DFT results

Calculations on CaPd2Zn3 (No. 191) with r²SCAN yield an unscreened free-carrier plasma energy ħω_p of 6.14 eV, a minimum Drude plasma frequency over polarization directions of 5.17 eV, a lowest plasmon energy of 6.96 eV, a LSPR quality factor −ε′/ε″ (λ = 633 nm) of 1.6, a solar absorptance αs (opaque) of 29 % and a daylight transmittance of a 10 nm film of 44 %.
Calculations on Au6In2Sn (No. 12) with r²SCAN yield an unscreened free-carrier plasma energy ħω_p of 6.78 eV, a minimum Drude plasma frequency over polarization directions of 5.64 eV, a lowest plasmon energy of 10.20 eV, a LSPR quality factor −ε′/ε″ (λ = 633 nm) of 0.63, a solar absorptance αs (opaque) of 26 % and a daylight transmittance of a 10 nm film of 23 %.
Calculations on La4MgGa2 (No. 166) with r²SCAN yield an unscreened free-carrier plasma energy ħω_p of 2.66 eV, a lowest plasmon energy of 11.41 eV, a solar absorptance αs (opaque) of 42 %, a daylight transmittance of a 10 nm film of 21 %, a hyperbolic window width of 0.00 eV and an interband ε2 averaged over 800–2500 nm of 34.
With r²SCAN, we obtain for Zr6AgIn5 (No. 65) an unscreened free-carrier plasma energy ħω_p of 3.96 eV, a minimum Drude plasma frequency over polarization directions of 2.62 eV, a lowest plasmon energy of 14.04 eV, a solar absorptance αs (opaque) of 46 %, a daylight transmittance of a 10 nm film of 31 % and a hyperbolic window width of 0.00 eV.